First-principles data

RPBE//rev-vdW-DF2 gives the reaction MoCl4* → MoCl3* + Cl* on Mo(110) precovered with 7.1 NH per nm² (1.12 nm² cell) (remark: the layer has a lower arrangement that the search missed; the barrier may be far too high, as the path may not begin at the reactant's lowest pose; the layer rearranges into a higher form than its reference, and a lower one may exist; the search may have missed a lower arrangement of the layer) an E_TS − E(gas-phase reactant) of -1.93 eV and a ΔΔE_TS (covered − clean, each vs. gas phase) of 1.50 eV.

HISS predicts that the iron interstitial in β-Si3N4 (M_tot = 2 μ_B at q = 0, M_tot = 3 μ_B at q = -1, metastable state at q = 0) (remark: a lower electronic state was found; such barriers missed their lab check, and real ones can be far lower) has a Marcus-theory energy barrier to hole capture, initial charge -1 of 1.32 eV.

GGA-PBEsol predicts that ZnO (wurtzite), Li content 4.17% and Al content 4.17% of cation sites (unstressed, disorder represented by a single Zn44Li2Al2O48 quasirandom cell) (remark: not checked against measurements) has a k_t² of 7.2 %.

r²SCAN gives an In atom (neighbours O at 2.07, 2.08, 2.15 and 2.18 Å; nearest metal In at 3.16 Å; 1.89 Å from the defect) with the most spin in its sphere at an O vacancy holding one H (charge 0; as H on metal; the missing O was bonded to 3 In and 1 Ga; nearest metals In at 1.8 Å, In at 1.9 Å, In at 2.5 Å, In at 3.3 Å and In at 3.4 Å) in amorphous In-Ga-Zn-O (In:Ga:Zn = 4:1:1) (remark: a learned potential made the glass; it may ionize in a larger cell; this form is never the stable one in HSE06) a l = 0 component of the spin population in the atom's PAW augmentation sphere of 0.057 electrons, a l = 1 projected spin population in the atom's PAW augmentation sphere of 0.048 electrons and a l = 2 spin population in the atom's PAW augmentation sphere of 0.011 electrons.

PBEsol on r²SCAN geometries gives molybdenum diffusing by the vacancy mechanism in WC [P-6m2] (occupying the W lattice site, associated with a missing W atom) (remark: not checked against measurements; activation energies built on it missed their lab check) an in-plane migration barrier, (001) plane of 4.05 eV, an upper-bound activation energy for migration in three dimensions of 4.05 eV and an E_saddle,max (solute hops) − E_min (solute–vacancy pair) of 3.79 eV.

r²SCAN-D4/SMD//B3LYP-D4 gives HF2⁻-mediated Si–N bond breaking in the Si(NH2)2F-NHSiH3 cluster model of silicon nitride in water (microsolvated by 6 extra waters, 1 mol/L etchant, associative route) (remark: this method missed its lab check; probably overstates the barrier, as another protonated group would leave first; ωB97M-V's Si-N barriers are far below those from measured etch rates) an activation free energy at 25 °C (largest rise from the reactants or any earlier minimum) of 47.9 kJ/mol and a log10 of the per-bond transition state theory rate in s⁻¹ at 25 °C in 1 M etchant of 4.4.

r²SCAN+rVV10 predicts that a B atom (in B2H5; bonded to 3 H and B, and to O of the surface) of the adsorbed product of the step O-H* + B2H6 → O-B2H5* + H2 on (101) surface of α-cristobalite SiO2 with a single-silanol density of 4.9 nm⁻² (adsorption density 0.61 nm⁻²) (remark: the product may have lower forms) has a shortest B-H bond distance of 1.19 angstrom, a max. B-H bond distance of 1.38 angstrom, a d(B–B) of 1.77 angstrom, a B–O bond length to the surface of 1.37 angstrom and a height h above the top non-H atom of the adsorbate-free slab of 0.9 angstrom.

HSE06 at r²SCAN's lattice gives substitutional magnesium in diamond cubic Si (defect charge +1, local symmetry Td) a mean bond length d_Mg–Si from the defect Mg to its 4 nearest Si atoms (64-atom host supercell, 1×1×1 k-mesh) of 2.616 angstrom.

DFT-LDA gives a perovskite cell of 8 SrTiO3 units with 6 of its titanium atoms replaced by hafnium (single stress-free SQS, space group P21, pseudocubic axes a ≤ b ≤ c, single-domain response at 0 K and constant strain) (remark: the same calculation in r2SCAN+rVV10 missed its lab check; the cell is polar, so this may be a frozen ferroelectric's response; omits the quantum motion that keeps real SrTiO3 non-polar) a smallest eigenvalue of the static dielectric tensor of 31.3, a second-largest eigenvalue of the total (electronic + ionic) dielectric tensor of 35.8 and a largest eigenvalue of the static dielectric tensor of 47.5.

r²SCAN+rVV10 gives RuCp2 adsorbed on bare AlN(10-10) (coverage 1.08 per nm², intact) (remark: not checked against measurements; partly dissociated, with a bond stretched by over 18%) an adsorption energy, defined as E(adsorbate/surface) − E(surface) − E(free adsorbate) of -1.45 eV.

harmonic transition-state theory on rev-vdW-DF2 predicts that the reaction CNH* → CN* + H* on Al/Ni-terminated NiAl(110) precovered with 6.4 CN per nm² (slab area 0.94 × 10⁻¹⁴ cm² per cell) (remark: this method missed its lab check on clean surfaces' barriers; the layer rearranges into a higher form than its reference, and a lower one may exist) has a log10 k_fwd (s⁻¹) at 200 °C of -2.3, a log10 k_fwd (s⁻¹) at 300 °C of 0.3, a log10 k_fwd (s⁻¹) at 400 °C of 2.1 and a log10 of the backward rate constant in site⁻¹ s⁻¹ at 300 °C and unit coverages of 3.2.

ωB97M-V//ωB97X-D3(BJ) predicts that the gas-phase dissociative electron attachment e⁻ + ZrMeF → ZrMe + F⁻ (remark: not checked against measurements; a ground state's spin is unsure) has a 0 K thermochemical threshold energy of 3.31 eV.